DFT results

- Y2MnS4 (Cmc21), no spin: DFT-r2SCAN (remark: doubtful: it includes the strain energy of another functional's geometry) energy referenced to the solution from a ferromagnetic initial guess 2708 meV per Mn atom
- Mg2MnWO6 (P21/c), no spin: DFT-r2SCAN energy referenced to the solution from a ferromagnetic initial guess 2430 meV per Mn atom
- ScMn2Ga5 (I4/mmm), spins alternating (100) planes: DFT-r2SCAN (remark: doubtful: it includes the strain energy of another functional's geometry) energy referenced to the solution from a ferromagnetic initial guess 169.0 meV per Mn atom
- Li5MnPt6 (Immm), no spin: optPBE-vdW (remark: doubtful: it includes the strain energy of another functional's geometry) energy referenced to the solution from a ferromagnetic initial guess 1095 meV per Mn atom
- melilite-type Sr2MnGe2OS6, spins alternating (100) planes: HISS (remark: doubtful: it includes the strain energy of another functional's geometry) energy referenced to the solution from a ferromagnetic initial guess -2.81 meV per Mn atom
- TaMnSe5 (P21/m), no spin: vdW-DF-cx (remark: doubtful: it includes the strain energy of another functional's geometry) energy referenced to the solution from a ferromagnetic initial guess 319.9 meV per Mn atom
- MnAuZn6 (P4/mmm), spins alternating (100) planes: DFT-r2SCAN (remark: doubtful: it includes the strain energy of another functional's geometry) energy referenced to the solution from a ferromagnetic initial guess 111.1 meV per Mn atom
- Mg2MnIBr5 (Cm), spins alternating (110) planes: vdW-DF2 (remark: doubtful: it includes the strain energy of another functional's geometry) energy referenced to the solution from a ferromagnetic initial guess -4.54 meV per Mn atom